SiHMe3 adsorbed on bare monoclinic ZrO2(-111), coverage 0.75 per nm², intact / RPBE-D3//r²SCAN+rVV10 (remark: not checked against measurements; at best metastable, as a reacted form is lower in r2SCAN+rVV10) / E_ads (negative for stable adsorption): -0.79 eV
h-BN-like ZnO with 25% Be substitution on the cation sublattice, layers constrained to be planar, stress-free, one quasi-random Zn36Be12O48 cell / r2SCAN (remark: not checked against measurements) / energy relative to the wurtzite phase: 180.2 meV per formula unit
amorphous phase of In-Ga-Zn-O with 10:1:1 cation stoichiometry, O atom (bonded to 3 In; 2.95 Å from the defect) at an O vacancy holding one H (charge +1; as H on metal; the missing O was bonded to 4 In; nearest metals In at 2.2 Å, In at 2.2 Å, In at 2.5 Å, In at 3.1 Å and Zn at 3.4 Å) / LAK on r²SCAN geometries (remark: such values missed their lab check; a learned potential made the glass) / ¹⁷O NMR quadrupolar coupling parameter C_Q: 4.09 MHz
an O vacancy near the interface of SiO2 on the polar faces of 4H-SiC, 2.6 Å into the amorphous SiO2 from interface 1, the Si face, (0001), of 4H-SiC against SiO2, at a site bonded to 2 Si / TASK (remark: one site in one model; a metastable level in HSE06; the carrier is trapped on other atoms nearby; not converged with the cell's size; the same calculation in HSE06 missed its lab check) / +2/+1 trap level above the valence band edge of 4H-SiC: 0.70 eV
polar orthorhombic (Pca21) Hf0.5Zr0.5O2 with Ce on 6.25% of the cation sites, (001) film at -2% biaxial strain, one quasi-random Hf15Zr15Ce2O64 cell, uniform polarization reversal with oxygen crossing the cation planes, through Pbcm / r²SCAN+rVV10 / volume per cation site at the transition state: 32.81 Å3 / calculated band gap (at the transition state): 2.34 eV
V_O in amorphous In-Ga-Zn-O (In:Ga:Zn = 4:1:1 at. ratio), mean over sites / HSE06 (relaxed in HSE06) + transition-state theory with r²SCAN prefactors (remark: a learned potential made the glass; not checked against measurements) / log10 of the vacancy jump rate in Hz at 100 °C, lowest-barrier jump, charge state +2: 5.2 / log10 of the vacancy jump rate in Hz at 250 °C, lowest-barrier jump, charge state +2: 7.5 / log10 of the vacancy jump rate in Hz at 400 °C, lowest-barrier jump, charge state +2: 8.7
α-quartz SiO2 (space group P3221), Cu on Si's site, net spin 3 μB at charge 0 and 2 μB at charge -1 / DD-r²SCAN (remark: such values missed their lab check) / E_rel (q = 0, from the q = -1 geometry): 1.43 eV / Huang-Rhys parameter for charge state 0, from the relaxed geometry of charge state -1: 37 / effective phonon frequency ħΩ for charge state 0 in the 0/-1 configuration coordinate diagram: 32 meV / E_rel (q = -1, from the q = 0 geometry): 1.78 eV / Huang-Rhys parameter for charge state -1, from the relaxed geometry of charge state 0: 38 / effective phonon frequency ħΩ for charge state -1 in the 0/-1 configuration coordinate diagram: 41 meV
bare W(110) slab, reaction AlMe3 → AlMe2* + Me* (AlMe3 = trimethylaluminium) at a full inhibitor layer of butanethiol (bound by BuSH → C4H9* + S* + ½ H2; 2.7 per nm²), less one molecule per cell,, 1.48 nm² cell / rev-vdW-DF2//r²SCAN+rVV10 (remark: not checked against measurements) / reaction energy before product desorption, relative to the separated reactants: -1.95 eV
wurtzite aluminium nitride, vacant N site, charge +2, spin 1/2, about C3v symmetry, nucleus: Al with 4 N at 1.87 to 1.92 Å, 2.97 Å from the atom with the most spin, mean of 6 alike / DD-PBE0 on HSE06 geometries / local spin population from Voronoi analysis: 0.003 electrons
unsupported ultrathin film of rutile-phase TiO2 (P42/mnm) consisting of 3 cation planes parallel to (001), bare, held to its symmetry / r²SCAN+rVV10 (remark: the same calculation in HSE06 missed its lab check; keeps its phase only while its symmetry is held; the k-mesh can miss a band edge) / ionization energy (IE) from the bulk VBM to the mean vacuum level of the two faces: 5.82 eV
trimethylaluminum (TMA) adsorbed on clean NiO(100), coverage 0.73 per nm², intact / r²SCAN+rVV10 (remark: no Hubbard U) / deformation energy of the surface: 0.27 eV / deformation energy of the adsorbate: 0.79 eV / adsorbate-surface interaction energy relative to the deformed fragments: -3.43 eV / ΔEc,nl on adsorption (nonlocal dispersion term): -0.50 eV
gaseous BH2⁺, singlet, cation of: boron dihydride / ωB97X-D3(BJ) / ZPE correction: 0.473 eV